Calculated properties

PtCd (P4/nmm) by r²SCAN => heat of formation -0.2 eV atom⁻¹
Cu2In (R3m), fixed Ag2In cell by r2SCAN+D3(BJ)-ATM => ρλ product along [001] 10.25 10⁻¹⁶ Ω m²
TiMoRu3Ir3 (P4mm) by HSEsol+SOC => calculated band gap Eg 0.0 eV
Mg2SSe (R-3m), +1% (0001) biaxial strain by RS-DDH => calculated smallest direct gap 3.875 eV
In3Al2As5 (R3m), uniaxial strain ∥ [0001]: +4.5% by MACE-MPA-0 (machine-learned potential) (remark: without LO-TO splitting) => highest-frequency Γ mode without LO–TO splitting 315 cm⁻¹
SiO2 (P1) by r²SCAN => lattice parameter a 4.918 Å, b-axis length 7.086 Å, c 7.095 Å, density 1.949 g/cm³, average nearest-neighbor distance 1.613 Å [measured: density = 2.281 g/cm³ (α-tridymite, triclinic (pseudo-orthorhombic))]
TaRuO4 (Cmmm) by r²SCAN (remark: without LO-TO splitting) => highest-frequency Γ mode without LO–TO splitting 763 cm⁻¹
ScInN2 (Pmmn), uniaxial strain ∥ [001]: -1% by r²SCAN => energy relative to the unstrained structure 1.258 meV/atom, uniaxial stress σ (positive in tension) -3.167 GPa
Li4BaN2 (I41/amd) by PBEsol+D3 => volume per atom 15 Å^3/atom
MgY3N (Pm-3m), -1.5% (001) biaxial strain by GGA-PBEsol => energy relative to the unstrained structure 5.149 meV/atom, average in-plane normal stress (+ tensile, − compressive) -2.522 GPa
Zr2PN (P4/mmm) by GGA-PBEsol => density 6.278 g/cm³, average nearest-neighbor distance 2.468 Å, average distance d_avg from P to the 6 nearest atoms 2.468 Å, average distance d_avg from N to the 6 nearest atoms 2.468 Å
GeMo3C3Sn (Amm2) by BEEF-vdW => volume per atom 16 Å^3/atom
SrCaCu2As2 (P-3m1) by TM => electronic DOS in a window of about ±0.2 eV centered on the Fermi energy 0.116 states/eV per atom
B19 TiPt by HSE (remark: without LO-TO splitting) => highest-frequency Γ mode without LO–TO splitting 259 cm⁻¹
BaTa2O6 (P-31m) by TASK => calculated band gap Eg 5.3 eV [measured: BaTa2O6 (orthorhombic): band gap = 4.1 eV]
Mn9CoPt2 (P-3m1) by TM (remark: not the ground state) => electronic DOS in a window of about ±0.4 eV centered on the Fermi energy 1.091 states/eV per atom, spin polarization around the Fermi energy 7.70 %, largest local magnetic moment (spin contribution) 1.445 μ_B